r²SCAN+rVV10 predicts that the band of the antisymmetric Al-O stretch of OH bonded to Al (mixed with the bend of OH bonded to Si; one mode per cell) at the reacting site before the step Al-O-H* + Hf(NMe2)4 → Al-O-Hf(NMe2)3* + HNMe2 (earlier: AlMe3 monomer binds at O-H and loses Me as CH4, then H2O replaces the grafted group's Me with OH, releasing CH4 (twice)) on (101)-oriented alpha-cristobalite SiO2 with 4.9 Q3 Si-OH surface sites per nm² (1.6 nm² cell) (remark: not checked against measurements) has a surface-normal component of the infrared intensity per cell of 27 km/mol.